Ni16Ge15Te in Pm; DFT-r2SCAN; formation energy from the elements: -0.23 eV/atom
hexagonal Ga3Tl2Hf10C6 in #187; DFT-r2SCAN; formation energy from the elements: -0.82 eV/atom
orthorhombic W3HfCl10 in #58; r2SCAN+rVV10; formation energy from the elements: -1.35 eV/atom
tetragonal Sr3CaO8 in #140; DFT-r2SCAN; formation energy from the elements: -2.10 eV/atom
Ba2IrPdB2N2 in P-4m2; DFT-r2SCAN; formation energy from the elements: -0.83 eV/atom
orthorhombic ReGaO5 in #19; DFT-r2SCAN; formation energy from the elements: -1.73 eV/atom
hexagonal Ni3TbB2 in #191; DFT-r2SCAN; formation energy from the elements: -0.47 eV/atom
trigonal MgCa3Te4 in #164; r2SCAN+rVV10; formation energy from the elements: -1.66 eV/atom